First-principles data

r2SCAN+rVV10 with HSE06 band edges gives fluorine substituting for tellurium (F_Te) in CdMg₃Te₄ (space group P4̄3m) (ordered alloy) (remark: this method missed its lab check on levels) an E_ZPL (hole capture, initial charge -1) of 1.57 eV, a relaxation energy E_rel (hole capture, initial charge -1) of 0.66 eV, an average phonon energy for hole capture in charge state -1 of 19 meV, a lower bound to the Huang-Rhys S factor for hole capture at a centre in charge state -1 of 34.0, a ΔEb (classical, nonradiative hole capture, q = -1) of 0.32 eV and a 300 K emission peak width (FWHM) for capture of a VBM hole by the -1 charge state of 0.44 eV.